Simulation summary

Calculations on ordered In<sub>0.75</sub>Ga<sub>0.25</sub>P<sub>0.25</sub>Sb<sub>0.75</sub> (space group R3m, no. 160) with AM05 yield a mean density of states in a window of roughly ±0.2 eV centred on E<sub>F</sub> of 0.045 states/eV per atom.

Calculations on FeNi2HgN (space group P4/mmm) (on the lattice of FeNi2ZnN) with DFT (LDA) yield a mean density of states in a window of roughly ±0.2 eV centred on E<sub>F</sub> of 0.877 states/eV per atom, a spin polarisation near the Fermi level of -24.43 % and a maximum local spin moment of 1.649 μB.

Calculations on SrHfSb (space group I4/mmm, no. 139) with DFT (PBEsol) yield a mean density of states in a window of roughly ±0.2 eV centred on E<sub>F</sub> of 0.920 states/eV per atom, a VRH shear modulus G of 29.77 GPa, an E<sub>Hill</sub> of 73.76 GPa, a C11 of 87.93 GPa, a C12 of 43.94 GPa and a C13 of 30.30 GPa.

With DFT (PBEsol), we obtain for Ag<sub>3</sub>PSe<sub>4</sub> (space group P-43m, no. 215) a mean density of states in a window of roughly ±0.2 eV centred on E<sub>F</sub> of 0.189 states/eV per atom, a VRH shear modulus G of 11.12 GPa, an E<sub>Hill</sub> of 31.35 GPa, a C11 of 66.24 GPa, a C12 of 53.11 GPa and a C44 of 15.84 GPa.

Calculations on Ta2NbAsP2 (space group Amm2) (-1% uniaxial strain along [001]) with hybrid DFT (HSE06) yield a mean density of states in a window of roughly ±0.2 eV centred on E<sub>F</sub> of 0.132 states/eV per atom, a strain energy per atom of 1.088 meV atom⁻¹ and a tension-positive uniaxial stress of -2.335 GPa.

Calculations on Mo<sub>3</sub>Co (space group Pm-3n, no. 223) (lattice parameters set to Mo<sub>3</sub>Al values) with DFT (PBEsol) yield a mean density of states in a window of roughly ±0.2 eV centred on E<sub>F</sub> of 1.181 states/eV per atom, a spin polarisation near the Fermi level of -25.59 % and a maximum local spin moment of 1.131 μB.

With DFT (r2SCAN), we obtain for TiZn3Ga3 (space group R-3m) a mean density of states in a window of roughly ±0.2 eV centred on E<sub>F</sub> of 0.294 states/eV per atom.

With r2SCAN+SOC, we obtain for Y2C (space group P-3m1) a mean density of states in a window of roughly ±0.2 eV centred on E<sub>F</sub> of 0.862 states/eV per atom, a ⟨v<sub>F</sub>⟩ of 2.245 10⁵ m/s and a ΔE relative to R-3m of 30.33 meV atom⁻¹.

Calculations on Ti4ZnC2S (space group P-6m2) with hybrid DFT (HSE06) yield a mean density of states in a window of roughly ±0.2 eV centred on E<sub>F</sub> of 0.276 states/eV per atom.

Calculations on Ba<sub>6</sub>PtAg (space group Amm2, no. 38) with hybrid DFT (HSE06) yield a mean density of states in a window of roughly ±0.2 eV centred on E<sub>F</sub> of 0.861 states/eV per atom.

Calculations on LaTi2PdAu (space group I4mm) (on the lattice of LaTi2PdRh) with MS-B86bl yield a mean density of states in a window of roughly ±0.2 eV centred on E<sub>F</sub> of 1.097 states/eV per atom.

Calculations on ZrAgSn (space group F-43m, no. 216) with DFT (PBEsol) yield a mean density of states in a window of roughly ±0.2 eV centred on E<sub>F</sub> of 0.649 states/eV per atom, a ⟨v<sub>F</sub>⟩ of 4.415 10⁵ m/s, a VRH shear modulus G of 32.99 GPa, an E<sub>Hill</sub> of 89.64 GPa, a C11 of 136.7 GPa and a C12 of 90.29 GPa.

Calculations on CuAuTe<sub>2</sub> (space group P3m1, no. 156) with hybrid DFT (HSE06) yield a mean density of states in a window of roughly ±0.2 eV centred on E<sub>F</sub> of 0.547 states/eV per atom and a ⟨v<sub>F</sub>⟩ of 6.440 10⁵ m/s.

Calculations on SrAuGe (space group P-6m2) with DFT (r2SCAN) yield a mean density of states in a window of roughly ±0.2 eV centred on E<sub>F</sub> of 0.430 states/eV per atom and a ⟨v<sub>F</sub>⟩ of 6.505 10⁵ m/s.

Calculations on CdScSe2 (space group R-3m) with hybrid DFT (HSE06) yield a mean density of states in a window of roughly ±0.2 eV centred on E<sub>F</sub> of 0.565 states/eV per atom, a ⟨v<sub>F</sub>⟩ of 3.794 10⁵ m/s, a VRH shear modulus G of 23.11 GPa, an E<sub>Hill</sub> of 59.40 GPa, a C11 of 90.10 GPa and a C12 of 26.67 GPa.

Calculations on YZn<sub>2</sub>Ge (space group P4/mmm, no. 123) (biaxial ε<sub>∥</sub> = +2.4%, (001) plane) with AM05 yield a mean density of states in a window of roughly ±0.2 eV centred on E<sub>F</sub> of 0.295 states/eV per atom, a ⟨v<sub>F</sub>⟩ of 8.829 10⁵ m/s, a strain energy per atom of 11.97 meV atom⁻¹ and an average in-plane stress (σ<sub>xx</sub> + σ<sub>yy</sub>)/2 (tensile > 0) of 4.170 GPa.